HSEsol predicts that the (110) surface of Sb2OS2 [Cmc21] (7.4 Å film) has an electron affinity (EA) of 3.51 eV.